{"compound": "silicon-I", "system": "O_{i}-Va_{Si} associate, charge -1, spin 1/2, about C2v symmetry, nucleus: Si with 4 Si at 2.36 to 2.37 Å, 3.97 Å from the atom with the most spin, mean of 2 alike", "method": "PBEsol on HSE06 geometries", "remark": "rough, as it's sensitive to the k-mesh; the isotropic part lacks core polarization", "isotropic ²⁹Si hyperfine parameter A_iso [MHz]": -8.06, "A_dip(²⁹Si) (A∥ = A_iso + 2A_dip) [MHz]": -2.39}
{"compound": "H2S on a-SiO2 with 2.1 OSiMe3 and 2.1 OH per nm²", "system": "coverage 0.69 × 10¹⁴ cm⁻², molecular state", "method": "ωB97M-V//r2SCAN+rVV10", "remark": "not checked against measurements; one small patch, and a learned potential made the glass; the surface is metastable, as it has a lower form", "adsorption energy (negative if bound) [eV]": -0.34}
{"compound": "aqueous reaction H3PO4 + Y(OH)2(OSi(OH)3)(H2O) → Y(OH)2(OP(O)(OH)2)(H2O) + Si(OH)4", "system": "1 molar in pure water, molecules treated as undissociated, explicit solvent omitted", "method": "PBE0-D3(BJ)/SMD//B3LYP-D4", "remark": "checked against only a few measurements", "change in Gibbs energy on reaction at 25 °C [kJ mol⁻¹]": -53.5}
{"compound": "freestanding 2H-WS2 monolayer with one S vacancy", "method": "dielectric-dependent range-separated hybrid r2SCAN", "stable charge state at midgap Fermi level [e]": 0.00, "highest accessible stable charge state q [e]": 0.00, "most negative stable charge state [e]": -1}